Computed values

orthorhombic Ce5Zr3O16 (C222) by TASK → computed band gap Eg 2.35 eV
rhombohedral KHoO2 (R-3m) by hybrid DFT (HSE06) (remark: 4f levels left out) → computed band gap Eg 5.58 eV